| Formula | Symmetry | Case | Method | Remark | Result |
|---|---|---|---|---|---|
| lanthanum zinc germanide La₂Zn₆Ge₃ | #189 | (101̄0) surface plane, 6.6 Å film | DFT-r2SCAN | - | E_surf 1.05 J/m^2 |
| aluminum sulfide Al₅S₈ | #216 | - | r²SCAN+D3(BJ)-ATM | - | computed band gap 0.00 eV |
| lanthanum nickel copper oxide La₂NiCuO₆ | - | (11-20) film, about 11 Å thick | DFT-r2SCAN | - | mean density of states in a window of roughly ±0.2 eV centred on EF 0.242 states/eV per atom |
| In₆AlP₅Sb₂ | #160 | neutral missing Sb atom (next to 1 Al and 3 In), 42-atom cell | DFT-r2SCAN | doubtful: the moment doesn't fit the electron count, so bands are partly filled on this k-mesh | net spin magnetization integrated over the cell 0.840 μB; maximum local spin moment 0.104 μB |